Simulation summary

## S-phase MgCuAl2, neutral vacancy on the copper sublattice, calculated in a cell of 32 atoms
DFT-PBEsol results
density of states within about 0.4 eV of the Fermi energy: 0.286 states/eV per atom

## CaN2 (I4/mmm), C substituting for N, 25% C
DFT-PBE results
density of states within about 0.4 eV of the Fermi energy: 0.369 states/eV per atom

## hexagonal HfZr3Nb4N8 (P-6m2)
DFT-PBE results
density of states within about 0.4 eV of the Fermi energy: 0.374 states/eV per atom

## hexagonal molybdenum monoarsenide (MoAs) (P63/mmc), tungsten-on-molybdenum substitution (site 2 of 2), sublattice concentration 1/16
DFT-PBEsol results
density of states within about 0.4 eV of the Fermi energy: 0.475 states/eV per atom

## tetragonal MgTiCo6C2 (P4/mmm), neutral titanium-on-magnesium antisite defect, calculated in a cell of 40 atoms
DFT (r2SCAN) results
density of states within about 0.4 eV of the Fermi energy: 0.579 states/eV per atom

## B2 RuAl (Pm-3m)
DFT-PBE results
density of states within about 0.4 eV of the Fermi energy: 0.735 states/eV per atom

## platinum (Pt)
DFT (r2SCAN) results
remark: doubtful
density of states within about 0.4 eV of the Fermi energy: 1.474 states/eV per atom

## Ta3AlC2 MAX phase
DFT-PBE results
density of states within about 0.4 eV of the Fermi energy: 0.205 states/eV per atom